Simulation summary

hybrid DFT (HSE06) run on Zn3CrN4 [Pmn21] finished: E_f = -0.02 eV per atom